Computed values

We ran DFT-HSE06 on PbSe (lead monoselenide) in P4/m and found that its computed band gap is 0.52 eV. As measured, PbSe (Fm-3m) has a band gap of 0.28 eV (300 K, direct).

We ran DFT-r2SCAN on CdInPbRh₃ in P3m1 and found that its computed band gap is 0.00 eV.

We ran DD-r2SCANH with spin-orbit coupling on stannite copper magnesium tin sulfide and found that its computed band gap is 1.48 eV. Experiment gives Cu2MgSnS4 (I-42m) a band gap of 1.6 eV.

We ran DFT-r2SCAN on Cs4ThO4 in I4/mmm and found that its computed band gap is 2.64 eV.

We ran HSEsol on Rb2SnI6 in Fm-3m and found that its computed band gap is 0.79 eV.

When Au₃Cs₂In in Pmma is calculated with DFT-PBE, the computed band gap is 0.00 eV.

When Hg₂O₆RhTa in R32 is calculated with DFT-HSE06, the computed band gap is 1.62 eV.

When O₆ThV₂ in C2/m is calculated with DFT-r2SCAN, the computed band gap is 0.94 eV.

We ran HSEsol on Cu₂Mg₂SSe₂ in R3m and found that its computed band gap is 2.12 eV.

When BiNbO₆Ra₂ in R-3 is calculated with DFT-HSE06, the computed band gap is 3.37 eV.

We ran DFT-HSE06 on KLuP₂S₆ in P312 and found that its computed band gap is 3.96 eV.

When Na₂PdCl₆ (disodium hexachloropalladate) in Fm-3m is calculated with DFT-HSE06, the computed band gap is 2.03 eV.